Calculated properties

Within HSE06, CdZn2STeSe (space group I212121) is found to have an energy relative to the composition-weighted average of CdZn$_{2}$STe$_{2}$ and CdZn$_{2}$SSe$_{2}$ in their C222 forms of 10.66 meV per atom.